- tetragonal Zn6AgTi [P4/mmm]: DFT-r2SCAN density of states within about 0.4 eV of the Fermi level 0.343 states/eV per atom
- triclinic Pb4S3Se [P-1], V_{Se}× center, 32-atom host supercell, chemical potentials taken from the elemental phases: DFT-PBEsol (remark: doubtful) defect formation energy 1.99 eV
- monoclinic Cd5MgTe6 [Cm], (010) facet, d_slab = 6.9 Å: BLYP (remark: doubtful: it includes the strain energy of another functional's geometry) surface energy 0.18 J/m2
- orthorhombic GaAl2Zn2AuY3 [Amm2]: DFT-PBEsol density of states within about 0.4 eV of the Fermi level 0.490 states/eV per atom, energy of mixing from Y3AuZn2Al3 and Y3AuZn2Ga3 in the P-62m structure -3.035 meV/atom
- CaAg2Zn2 [I4/mmm], neutral Ag vacancy, 25-atom cell: DFT-HSE06 density of states within about 0.4 eV of the Fermi level 0.382 states/eV per atom
- orthorhombic AlZn2Ca5 [Fmmm], Al_{Zn}× center, 32-atom host supercell, chemical potentials taken from the elemental phases: vdW-DF3-opt2 (remark: doubtful: it includes the strain energy of another functional's geometry) defect formation energy 0.12 eV
- orthorhombic GaNiV4 [Cmmm], (100) facet, d_slab = 3.9 Å: DFT (LDA) (remark: doubtful: it includes the strain energy of another functional's geometry) surface energy 2.61 J/m2
- Co2AgCu2 [P3m1]: rMS-RPBEl density of states within about 0.4 eV of the Fermi level 0.567 states/eV per atom, spin polarisation near the Fermi level -45.32 %, largest spin moment on one atom 1.862 μB
- trigonal Tl6AsPO8 [P3]: DFT-r2SCAN energy of formation -1.46 eV/atom
- cubic Cu4PdTa [F-43m], vanadium substitutional on Ta, on 1 of 4 sublattice sites: DFT-HSE06 spin polarisation near the Fermi level 2.42 %, net spin moment of the cell 2.41 μB, largest spin moment on one atom 2.500 μB
- Sr2Pt2In [C2/c], (100) surface, 19.9 Å film: DFT-HSE06 (remark: doubtful: it includes the strain energy of another functional's geometry) surface energy 0.81 J/m2
- rhombohedral CuAgCo2 [R-3m], (11-20) facet, d_slab = 3.9 Å: PET-OMat-S (machine-learned potential) surface energy 1.50 J/m2